r2SCAN run on YSc3AlN5 in Cm, neutral N interstitial, 50-atom cell finished: largest host-atom relaxation distance = 0.668 angstrom
PBEsol run on triclinic Li2Sb2Se3S in P1, neutral nitrogen at an interstitial site, 32-atom cell finished: largest host-atom relaxation distance = 0.708 angstrom
PBEsol run on trigonal MgZnSSe in P3m1, neutral interstitial magnesium, 48-atom cell finished: largest host-atom relaxation distance = 2.622 angstrom
PBEsol run on monoclinic In2GeSiO7 in Cm, neutral oxygen vacancy (site 4 of 5), 33-atom cell finished: largest host-atom relaxation distance = 0.287 angstrom
r2SCAN run on orthorhombic SnPtS3Se in Ima2, neutral interstitial tin, 24-atom cell finished: largest host-atom relaxation distance = 0.093 angstrom
PBE+D3(BJ) run on hexagonal NbMoSe4 in P-6m2, neutral oxygen at an interstitial site, 24-atom cell finished: largest host-atom relaxation distance = 0.479 angstrom
PBEsol run on cinnabar mercuric telluride, neutral fluorine at an interstitial site, under +2.25% of biaxial strain in the (0001) plane, 24-atom cell finished: largest host-atom relaxation distance = 0.396 angstrom
PBE run on 3C-carborundum in F-43m, neutral lithium at an interstitial site, 54-atom cell finished: largest host-atom relaxation distance = 0.080 angstrom
PBE run on triclinic SnSi3CGe3 in P1, neutral antisite carbon on the silicon sublattice (site 1 of 3), 32-atom cell finished: largest host-atom relaxation distance = 0.337 angstrom
r2SCAN run on rhombohedral InBP2 in R3m, neutral antisite boron on the phosphorus sublattice (4-fold site), 28-atom cell finished: largest host-atom relaxation distance = 0.251 angstrom
PBE run on Hf3ZrO8 in Amm2, neutral O vacancy (site 4 of 6), 24-atom cell finished: largest host-atom relaxation distance = 0.162 angstrom
PBE+D3(BJ) run on TaSn3Se8 in P2/m, neutral Sn interstitial, 24-atom cell finished: largest host-atom relaxation distance = 0.337 angstrom